DFT results

CH3N(CH3)CHCH2(ads) on Ni2Al3(10-11) with Al termination was studied in detailed balance with unit sticking on rev-vdW-DF2 (remark: this method missed its lab check on binding energies), where its common logarithm of the desorption rate coefficient k_des in s⁻¹ at 200 °C equals -3.9, its common logarithm of the desorption rate coefficient k_des in s⁻¹ at 300 °C equals 0.1 and its common logarithm of the desorption rate coefficient k_des in s⁻¹ at 400 °C equals 2.9.
Within hybrid DFT (HSE06), an N vacancy close to the SiO2/Al0.25Ga0.75N interface for the two polar orientations of Al0.25Ga0.75N (0.7 Å into the Al0.25Ga0.75N from interface 2, the N face, (000-1), of Al0.25Ga0.75N against SiO2, total charge +2, reaction: H in the N vacancy → the vacancy + H on a nearby anion) (remark: one path at one site in one model; may include a change elsewhere in the stack; the products have a lower arrangement; not checked against measurements) is found to have a reverse barrier of 1.58 eV and a reaction energy, ΔE of -0.05 eV.
Within DFT (r2SCAN), an O atom (bonded to 1 In and 2 Ga at 1.80 to 2.14 Å) in amorphous indium-gallium oxide (1:2 In:Ga) (defect-free, melt-quenched sample 8) (remark: such values missed their lab check; a learned potential made the glass) is found to have a C_Q (e²qQ/h) of ¹⁷O of 4.75 MHz and an asymmetry parameter of the nuclear quadrupole interaction of 0.74.
Within DD-PBE0 on HSE06 geometries, a boron dopant on an aluminum site complexed with a native nitrogen interstitial in aluminium nitride (AlN) (charge 0, spin 1/2, about Cs symmetry, nucleus: Al with 5 N at 1.86 to 2.28 Å, 2.28 Å from the atom with the most spin, mean of 2 alike) is found to have an e²qQ/h of ²⁷Al of 9.45 MHz and a ∫(ρ↑ − ρ↓) dV over the atom's Voronoi cell of 0.018 electrons.
Within DD-PBE0 on HSE06 geometries, a fluorine dopant on an oxygen site complexed with a scandium dopant on a magnesium site in magnesia (MgO) (charge +1, spin 1/2, about C2v symmetry, nucleus: Sc with 5 O at 2.12 to 2.20 Å and 1 F at 2.26 Å, part of the defect and with the most spin) (remark: not checked against measurements; the sign means little, as η is near 1) is found to have an e²qQ/h of ⁴⁵Sc of -13.5 MHz.
Within DFT (r2SCAN), monolayer ZrOI2 (NbOI2 type) (polar initial guess, then relaxed) (remark: not checked against measurements; it has no polar well) is found to have a VB edge position relative to E_vac on the upper side of -5.970 eV and a CBM energy referenced to the top-surface vacuum level of -4.649 eV.
A manganese dopant on a gallium site complexed with a sulfur dopant on a nitrogen site in gallium(III) nitride (GaN) (charge 0, spin 5/2, about Cs symmetry, nucleus: N with 3 Ga at 1.91 Å and 1 Mn at 2.03 Å, 2.03 Å from the atom with the most spin) was studied in DD-PBE0 on HSE06 geometries, where its ¹⁴N isotropic hyperfine coupling constant equals 0.53 MHz, its axial part b of the ¹⁴N hyperfine interaction (A∥ = a_iso + 2b) equals 0.24 MHz, its CQ(¹⁴N) equals -1.67 MHz and its ∫(ρ↑ − ρ↓) dV over the atom's Voronoi cell equals 0.076 electrons.
Within DFT (r2SCAN), a Zn atom (bonded to 4 O; 3.36 Å from the defect) at interstitial H (charge +1; as a hydroxyl; nearest metals Ga at 2.3 Å, Ga at 2.6 Å, In at 2.8 Å, Zn at 2.9 Å and In at 3.0 Å) in a-InGaZnO4 (cooling rate 3 K/ps) (remark: not checked against measurements; a learned potential made the glass; includes a lasting rearrangement of the glass; without the cell's charged background, about 0.2 eV higher per unit of positive charge; with the core hole its sign may differ) is found to have an initial-state Zn 1s core-level shift (CLS) from the mean Zn binding energy in the defect-free film of -0.01 eV and an initial-state chemical shift of the Zn 1s XPS binding energy from the same atom's defect-free value of -0.05 eV.